First-principles data

Formula; Space group; System; Method; Result
ordered Mg0.25Cd0.75S; R3m; -1.5% equibiaxial strain in (10-10); PET-OMAD-S (machine-learned potential); volume 23.9 Å³/atom
ordered Hg0.75Zn0.25Te; Pm; uniaxially strained by -1.2% along [100]; PET-MAD-S 1.6+D3(BJ) (machine-learned potential); lowest optical phonon at the zone centre (negative if imaginary) 13.42 cm⁻¹
ordered CdSe0.75Te0.25; P3m1; -; PET-MAD-S 1.6 (machine-learned potential); formation energy -0.70 eV/atom
CaNiMnGe2; I-4m2; -; LAK; "density of states within about 0.2 eV of the Fermi level 0.432 states/eV per atom; spin polarisation near the Fermi level 23.06 %; largest spin moment on one atom 3.663 μB"